DFT results

NaNdO2 (space group R-3m), at a pressure of 6 GPa / optPBE-vdW (remark: doubtful: the run may have ended in a false, metastable or unconverged electronic or spin state) / electronic DOS in a window of about ±0.2 eV centered on the Fermi energy 0.899 states/eV per atom / average Fermi velocity 1.038 10⁵ m/s / electron spin polarization in an energy window around E_F 100 %